Simulation summary

formula	symmetry	system	functional	remark	result
nickel zinc aluminum arsenide Ni15Zn12Al2As2	R-3m	(0001) surface	RPBE	on (0001), next to Ni	DFT-RPBE H2 dissociation barrier starting from the gas-phase molecule 1.03 eV; ETS for H2 dissociation in RPBE 1.03 eV
magnesium cadmium titanium oxide Mg6Cd2Ti4O7	P-3m1	(0001) surface	RPBE	on (0001), next to Cd	DFT-RPBE H2 dissociation barrier starting from the gas-phase molecule 1.61 eV; ETS for H2 dissociation in RPBE 1.61 eV; RPBE energy of H2 fragments coadsorbed on neighboring sites 0.73 eV